Calculated properties

## (110) Ni2CoFeB2 surface in Fmm2, slab thickness = 7.3 Å
DFT-LDA results
total magnetic moment per atom: 0.55 Bohr magnetons per atom

## Zn16Ga2Se3S6Te9 in P1, close pair
AM05 results
remark: doubtful: it includes the strain energy of another functional's geometry
pair interaction energy (negative = attractive): -0.603 eV

## Zr3Mg, (111)-oriented slab, ≈10 Å thick, Mg → Sn substitution at the outermost Mg sites
DFT (PBEsol) results
electron work function: 4.14 eV

## t-hafnium oxide, point defect F_O, 25% F substitution
DFT (PBE) results
unit cell dimension c: 5.429 Å
mean dopant-site bond length (CN = 2): 2.217 Å

## (110) L10 CuNi surface in P4/mmm, slab thickness = 10.5 Å
DFT (PBE) results
electron work function: 4.65 eV

## Ti3Sr2BaO9 in P-3m1, neutral point defect Va_Ti (site 1 of 2), vs. pure elements, 30 atoms/cell
SevenNet-l3i5 (machine-learned potential) results
ΔE_f: 14.02 eV

## hexagonal nickel(II) telluride
DFT (PBEsol) results
DOS near E_F (about ±0.2 eV): 0.597 states/eV per atom

## 2H-tungsten ditelluride, 2D sheet, layer count 4
DFT-LDA results
theoretical smallest direct gap: 1.025 eV

## (101) In2Zn surface in I4/mcm, slab thickness = 10.8 Å
DFT-LDA results
DOS near E_F (about ±0.2 eV): 0.509 states/eV per atom

## Al6Ni2TaTi3 in P2/m
DFT (PBEsol) results
DOS near E_F (about ±0.4 eV): 0.597 states/eV per atom

## In3Al2ScN6 in C2/m
vdW-DF2 results
remark: doubtful: it includes the strain energy of another functional's geometry
heat of formation: -0.49 eV per atom

## (10-10) α-hafnium surface, slab thickness = 8.2 Å
DFT (PBEsol) results
specific surface energy: 2.02 J/m²